[r2SCAN meta-GGA] N-wollastonite (YSiO2N) (C2/c): enthalpy of formation = -2.88 eV/atom